| crystal | symmetry | theory | result |
|---|---|---|---|
| Ca$_3$PdIn$_3$Si$_2$ | P-62m | DFT-r2SCAN | average Bader charge of Ca 1.36 e; average Bader charge of Pd -1.19 e; average Bader charge of In -0.03 e; average Bader charge of Si -1.40 e |
| ZrCu$_2$Zn$_9$ | I4$_1$/amd | DFT-r2SCAN | ε$_2$^inter(3 eV) 26; ε$_2$^inter(5 eV) 5.5 |